Task: estimate the RPBE ΔSCF on r2SCAN+rVV10 geometries result for a surface Ta atom (bonded to 3 N, and to N and F of the adsorbate; 0.3 Å above the adsorbate-free surface's top heavy atom) beside reacted NF3 (split into N (on Ta) and 3 × F (on Ta)) on structurally distorted (100)-oriented cubic TaN with a bare surface (0.65 nm⁻² coverage) (remark: its lab check passed, but had no case like this; the thin slab distorts; the surface is metastable, as it has a lower form; the slab is probably too thin, so it may be 0.4 eV off; its calibration, in a metal, may not carry over; other products may be lower).
Answer: Ta 4f7/2 BE (vs. E$_F$, one-point calibration to experiment) 24.69 eV

Task: estimate the RPBE ΔSCF on r2SCAN+rVV10 geometries result for a surface Ta atom (bonded to H and 10 Ta, and to O of the adsorbate; level with the adsorbate-free surface's top heavy atom) beside reacted H2O (split into OH (on Ta) and H (on Ta)) on clean (110) surface of tantalum (0.81 nm⁻² coverage) (remark: other products may be lower).
Answer: Ta 4f7/2 BE (vs. E$_F$, one-point calibration to experiment) 22.20 eV and ΔE$_B$(Ta 4f7/2) relative to the substrate line 0.64 eV

Task: estimate the r2SCAN ΔSCF on r2SCAN+rVV10 geometries result for a Ta atom (bonded to 5 Cl, and to O of the surface) of intact adsorbed TaCl5 on dried a-SiO$_2$ with strained, exposed Si atoms and 1.4 free OH groups per nm² (0.69 nm⁻² coverage) (remark: its lab check passed, but had no case like this; one small patch, and a learned potential made the glass; the surface is metastable, as it has a lower form; its calibration, in a metal, may not carry over; at best metastable, as a reacted form is lower; a bond of the surface opens; less sure for a transition metal in a compound).
Answer: E$_B$(Ta 4f7/2) (adsorbate-free surface E$_{vac}$ = 0, calibrated to one experimental line) 31.53 eV